Computed values

A substitutional Ni impurity at the In site (Ni<sub>In</sub>) in indium aluminum arsenide (InAl<sub>3</sub>As<sub>4</sub>) (#215) (ordered alloy, under the most favorable growth conditions for the defect, Δμ_Ni = -0.36 eV and Δμ_In = -0.55 eV relative to the elemental phases) was studied in r²SCAN with HSE06 band edges (remark: not converged with the cell's size; not checked against measurements), where its defect formation energy of the +1 charge state for E<sub>F</sub> at the valence band edge equals 1.73 eV. An O atom (bonded to 1 In and 2 Ga at 1.86 to 2.09 Å) in amorphous In-Ga-Zn oxide (In:Ga:Zn = 3:2:1) (defect-free, quenched sample 5) was studied in r²SCAN with semicore states (remark: such values missed their lab check; a learned potential made the glass), where its C_Q(¹⁷O) equals 4.81 MHz. A substitutional Ni impurity at the Hf site (Ni<sub>Hf</sub>) in zircon-type HfSiO<sub>4</sub> (charge -1, spin 3/2, about Cs symmetry, nucleus: O with 1 Si at 1.62 Å, 1 Ni at 1.99 Å and 1 Hf at 2.20 Å, 1.99 Å from the atom with the most spin) was studied in r²SCAN on HSE06 geometries (remark: in a test radical the isotropic part was over 25% off the all-electron value), where its a<sub>iso</sub>(¹⁷O) equals -26.5 MHz and its anisotropic part b of the ¹⁷O hyperfine interaction (A∥ = a<sub>iso</sub> + 2b) equals -5.08 MHz. Within rev-vdW-DF2, an ordered monolayer of the thiol C7H8S (R-SH → RS* + ½ H2, R = benzyl) on bare RuAl(110) (3.99 molecules per nm², 2 per cell) (remark: this kind of calculation missed its lab check; r2SCAN+rVV10's magnetism here may be an artefact) is found to have a monolayer thickness (top atom of the uncoated surface to top atom of the molecules, excluding H) of 6.6 angstrom.